Calculated properties

HISS predicts that interstitial oxygen near the interface between amorphous HfO2 and the underlying amorphous InGa3Zn2O8 (0.7 Å from interface 1 in a-HfO2, bonded to 1 O for q = +2 and to 2 Hf + 2 Zn for q = -2) (remark: one site in one model; includes a wider rearrangement of the stack; not converged with the cell's size; its depth differs with its charge; the same calculation in HSE06 missed its lab check) has a transition level above valence band of amorphous InGa3Zn2O8 (+1/0) of 1.76 eV.